## the reaction H2* + F* → HF* + H* on Mo(321)
harmonic transition-state theory on rev-vdW-DF2 results
remark: this method missed its lab check on barriers
log10 of the forward rate constant in site⁻¹ s⁻¹ at 200 °C and unit coverages: -1.9
log10 of the forward rate constant in site⁻¹ s⁻¹ at 300 °C and unit coverages: 0.7
log10 of the forward rate constant in site⁻¹ s⁻¹ at 400 °C and unit coverages: 2.5
log10 of the reverse reaction rate per site in s⁻¹ at unit coverages and 300 °C: 9.6

## CNC(CH2)NC(a) → CH2CNC(a) + CN(a) on the ruthenium (0001) surface
harmonic transition-state theory on rev-vdW-DF2 results
remark: this method missed its lab check on barriers
log10 of the forward rate coefficient in s⁻¹ at 200 °C: 2.7
log10 of the forward rate coefficient in s⁻¹ at 300 °C: 4.7
log10 of the forward rate coefficient in s⁻¹ at 400 °C: 6.0
log10 of the reverse reaction rate per site in s⁻¹ at unit coverages and 300 °C: 4.4